DFT results

[PET-OMat-S (machine-learned potential)] VCuCl2F (space group P2/m) (remark: not the ground state): volume = 19 Å³ per atom
[PET-MAD-S 1.6 (machine-learned potential)] In3P2Sb (space group C222_1, orthorhombic): bulk modulus = 56 GPa
[PBE+U] TlInCr4O9 (space group C2/m): volume = 12 Å³ per atom
[PBEsol] AuAlS2 (space group P-3m1) (remark: doubtful: the gap is so narrow that the bands may be inverted): hole mass (harmonic mean over directions) = 0.585 m_e
[PBEsol] ordered Sr0.5Ca0.5O (space group R-3m, rhombohedral), P = 4 GPa: shear modulus (Hill average) = 77.49 GPa, Young's modulus (Hill average) = 192.7 GPa, elastic constant C11 = 220.1 GPa, elastic constant C12 = 72.22 GPa, elastic constant C13 = 80.65 GPa
[PBE] cubic sodium selenoantimonate (space group I-43m, cubic) (remark: doubtful): mean electronic relative permittivity = 6.048, long-wavelength refractive index (mean over directions) = 2.459
[PBE] ordered Y5Ge1.5Si1.5 (space group P-62m, hexagonal), -2.25% strain applied along the [0001] axis: energy relative to the unstrained cell = 4.571 meV/atom, uniaxial stress, positive in tension = -2.599 GPa
[LDA] Pb2ZrTiO6 (PZT 50/50) (space group I4mm, tetragonal), under uniaxial strain of +1.5% in the [001] direction, other dimensions fixed: calculated band gap = 2.2 eV
[SevenNet-l3i5 (machine-learned potential)] NaLi2F3 (space group Immm, orthorhombic): lowest optical phonon at the zone centre (negative if imaginary) = -39.31 cm⁻¹
[Stillinger-Weber (force field)] CdZn3S2Se2 (space group P3m1): lowest optical phonon at the zone centre (negative if imaginary) = 52.94 cm⁻¹
[WC] HfZr2SiO8 (space group Pmm2, orthorhombic): calculated band gap = 1.8 eV
[PBE0@PBE] ordered SnS0.5Se0.5 (space group Amm2, orthorhombic): calculated band gap = 1.3 eV